Calculated properties

Calculations on a Ru$_\text{Ir}$ center in Ir in Fm-3m, #225 (108 atoms in the defect-free supercell) with r2SCAN yield a local magnetic moment on Ru of 0.00 μ_B.